Simulation summary

Crystal, Space group, System, Theory, Result
trigonal MgHgZnS₃, P3m1, -, HSE03, computed smallest valence-to-conduction band gap at the same k-point 1.225 eV
orthorhombic ordered W₀.₇₅Mo₀.₂₅Se₂, Pmm2, [100] axis strained uniaxially by -1.6%, HSE06@PBE, computed energy band gap 1.37 eV